Al2BGa2P5 [R3m, rhombohedral]
functional: PET-OMat-S (machine-learned potential)
G_VRH: 51.75 GPa
Young's modulus E in the Hill approximation: 129.6 GPa
single-crystal elastic constant C11: 155.6 GPa
single-crystal elastic constant C12: 51.90 GPa
single-crystal elastic constant C13: 44.32 GPa
single-crystal elastic constant C33: 193.4 GPa

AlAs2Ga2P [Cm, monoclinic]
functional: DFT-PBEsol
cell volume per atom: 22 Å^3/atom

Ir6RuV [P4/mmm, tetragonal]
functional: DFT-r2SCAN
calculated density: 19.45 g/cm^3
average nearest-neighbor distance ⟨d_NN⟩: 2.695 angstrom
lattice parameter a: 5.401 angstrom
unit cell dimension c: 3.821 angstrom
mean distance between the vanadium site and the 12 closest atoms: 2.697 angstrom

Cd4Hg3S6Se [R3m, rhombohedral], pressure: 1 GPa
functional: Stillinger-Weber (force field)
remark: without LO-TO splitting
maximum zone-center phonon frequency (no LO-TO splitting): 381 cm-1

Cu2Hf [P6/mmm, hexagonal]
functional: PET-OMat-S (machine-learned potential)
remark: without LO-TO splitting
maximum zone-center phonon frequency (no LO-TO splitting): 231 cm-1

BrLiO2Sr2 [R-3m, rhombohedral]
functional: DFT-HSE06
computed minimum direct energy gap: 4.691 eV

HSbS2 [C2/m]
functional: HSE06+D3(BJ)
cell volume per atom: 20 Å^3/atom

HgTe5Zn4 [R3m, rhombohedral]
functional: TM
remark: doubtful: it includes the strain energy of another functional's geometry
ΔE_f: -0.3 eV per atom

Mg4TeO7 [R3]
functional: DFT-r2SCAN
cell volume per atom: 12 Å^3/atom

Ba2I2MgS2 [I4/mmm, tetragonal]
functional: BLYP+D3(BJ)
cell volume per atom: 32 Å^3/atom

NiCo3 [Pm-3m], on the lattice of MoCo3
functional: DFT (LDA)
net magnetization: 1.4 Bohr magnetons per atom

CuPdZn4 [C2/m, monoclinic]
functional: PET-OMat-S (machine-learned potential)
cell volume per atom: 14 Å^3/atom

Al2GaIn2Sb5 [I-4m2, tetragonal]
functional: DFT-PBEsol
softest optical mode frequency at q = 0 (negative if unstable): 35.78 cm-1

LiNSSr2 [P4/mmm, tetragonal]
functional: CAM-B3LYP
threshold energy for strong absorption (10 per micrometer): 5.639 eV
R(589 nm): 11.01 %
refractive index at 589 nm: 1.993
absorption index k at 589 nm: 0.000
refractive index at 193 nm: 2.510
absorption index k at 193 nm: 0.534

SrTiO3 (strontium titanate) [R-3c, rhombohedral]
functional: AM05
computed bandgap: 2.0 eV
expt.: SrTiO3 (cubic perovskite): band gap = 3.25 eV (indirect)

AlCuHg2Te4 [I-42m, tetragonal]
functional: DFT (LDA)
harmonic average of the effective mass of holes over crystal directions: 0.077 mₑ
G_VRH: 19.14 GPa
Young's modulus E in the Hill approximation: 52.01 GPa
single-crystal elastic constant C11: 78.75 GPa
single-crystal elastic constant C12: 53.65 GPa